First-principles data

amorphous In-Zn mixed oxide with a molar In-to-Zn ratio of 5:1, O atom (neighbours In at 2.04 Å (which has 5 O), In at 2.08 Å (5 O), In at 2.20 Å (6 O)), no defects, quench #5, broadening = 1 eV, energy calibrated to expt. ZnO peak | r²SCAN with a full core hole (remark: such values missed their lab check; a learned potential made the glass) | O K-edge XANES peak energy (peak 5 of 5) 547.0 eV